Task: estimate the r²SCAN+rVV10 result for a top Ga atom (originally bonded to 3 O) carrying 3 Cl and 2 N2H4 (the surface has 3 H on its O atoms) on Ga<sub>2</sub>O<sub>3</sub>(010) (β phase, bare surface) (lateral cell area of 1.37 nm²) (remark: a state may be metastable; the surface is metastable, as it has a lower form).
Answer: Bader charge of the Ga atom 1.78 e, combined Bader charge of the ligands -1.53 e, displacement of the Ga atom away from the surface 2.10 angstrom, minimum Ga-surface bond length 1.90 angstrom and remaining back-bond count of the Ga atom to the surface 1

Q: What does r²SCAN+rVV10 give for a top Ga atom (originally bonded to 3 N and 2 Cl) carrying 1 CH3COO (the surface has 1 Cl fewer) on GaN(0001) with 75 % Cl coverage relative to top-layer Ga (lateral cell area of 1.05 nm²) (remark: the polar slab has an unscreened field)?
A: The Bader charge of the Ga atom is 1.75 e, the combined Bader charge of the ligands is -0.65 e, the displacement of the Ga atom away from the surface is -0.16 angstrom, the minimum Ga-surface bond length is 1.92 angstrom and the remaining back-bond count of the Ga atom to the surface is 3.

Task: estimate the r²SCAN+rVV10 result for Ga on Sb's site in BiSbTe3 [P2/m] (an ordered alloy).
Answer: gallium Bader net charge at a total defect charge of 0 0.66 e and gallium Bader net charge at a total defect charge of -2 0.38 e